First-principles data

[r2SCAN+rVV10] Co_6 on TiN(111) capped by a full O layer in the would-be N positions, one third of it H-covered, most stable structure located, not reacted with the substrate (remark: this method missed its lab check; a larger cell may hold a lower, longer shape; rests on an intact structure that is metastable against reacting with the surface; an idealized termination; the reference is hcp Co, though this method puts fcc lower): formation energy per metal atom (reference: bulk metal) = 1.95 eV
[r2SCAN+rVV10] cluster of 3 Nb atoms on the 2×1-reconstructed Si(100) surface with one H adsorbed on each dimer atom, lowest-energy isomer located, incl. any surface reaction (remark: this method missed its lab check; an atom lies within the surface; it reacts with the surface, and a lower structure may well be missing): formation energy per metal atom (reference: bulk metal) = 1.47 eV, E_b = (E_slab + n E_atom − E_cluster/slab)/n = 5.29 eV
[r2SCAN+rVV10] 6-atom Co cluster on bare CoSi2(111), ending in a Si-Co-Si trilayer, most stable structure located, not reacted with the substrate (remark: this method missed its lab check; a larger cell may hold a lower, longer shape; the flat form isn't level; the reference is hcp Co, though this method puts fcc lower): formation energy per metal atom (reference: bulk metal) = 0.09 eV
[RPBE] adsorbed Pd cluster of size n = 2 on Ag(111), most stable structure located, not reacted with the substrate (remark: the same calculation in r2SCAN+rVV10 missed its lab check; this method wrongly makes the bulk metal magnetic): formation energy per metal atom (reference: bulk metal) = 0.87 eV
[r2SCAN+rVV10] a 2-atom Ru cluster on hydroxylated monoclinic HfO2(-111), with 2.3 terminal OH and 2.3 bridging OH per nm², lowest form found, unreacted with the surface (remark: this method missed its lab check; rests on an intact structure that is metastable against reacting with the surface): formation energy per metal atom (reference: bulk metal) = 3.65 eV, E_b = (E_slab + n E_atom − E_cluster/slab)/n = 3.02 eV
[r2SCAN+rVV10] Nb_5 adsorbed on TMS-functionalized α-cristobalite SiO2(101) (2.4 O-TMS and 2.4 OH groups per nm²), most stable structure located, not reacted with the substrate (remark: this method missed its lab check; may include a change of the surface itself; an atom lies within the surface; rests on an intact structure that is metastable against reacting with the surface): formation energy per metal atom (reference: bulk metal) = 2.91 eV, E_b = (E_slab + n E_atom − E_cluster/slab)/n = 3.85 eV, E_frag (3 + 2 atoms, fragments adsorbed) = 4.91 eV
[r2SCAN+rVV10] 4-atom Zn nanocluster on adsorbate-free beta-Si3N4(0001), most stable structure located, not reacted with the substrate (remark: this method missed its lab check; the surface is metastable, as it has a lower form): formation energy per metal atom (reference: bulk metal) = -0.36 eV, E_b = (E_slab + n E_atom − E_cluster/slab)/n = 2.05 eV, E_frag (2 + 2 atoms, fragments adsorbed) = 0.87 eV
[PBEsol] Zn2 on S-deficient monolayer MoS2 (freestanding, one S vacancy per 16 top S sites), most stable structure located, not reacted with the substrate (remark: the same calculation in r2SCAN+rVV10 missed its lab check; the flat form isn't level): formation energy per metal atom (reference: bulk metal) = 0.62 eV, E_b = (E_slab + n E_atom − E_cluster/slab)/n = 0.97 eV
[rev-vdW-DF2] a 5-atom Re cluster on bare rutile TiO2(110), lowest form found, unreacted with the surface (remark: the same calculation in r2SCAN+rVV10 missed its lab check; depends on the slab's thickness): formation energy per metal atom (reference: bulk metal) = 2.64 eV, E_b = (E_slab + n E_atom − E_cluster/slab)/n = 5.45 eV, E_frag (3 + 2 atoms, fragments adsorbed) = 3.16 eV
[r2SCAN+rVV10] Fe_2 on clean Ge(100)-p(2×2) with buckled dimers, lowest-energy isomer located, incl. any surface reaction (remark: this method missed its lab check; an atom lies within the surface; it reacts with the surface, and a lower structure may well be missing): formation energy per metal atom (reference: bulk metal) = 1.07 eV, E_b = (E_slab + n E_atom − E_cluster/slab)/n = 3.82 eV